r²SCAN predicts that Ag2HgGeSeS3 (Cm, no. 8) has a G of 15 GPa and a Young's modulus (Y) of 42 GPa.
r²SCAN predicts that InAsTe3 (P2_1/c, no. 14) has a G of 7 GPa and a Young's modulus (Y) of 18 GPa.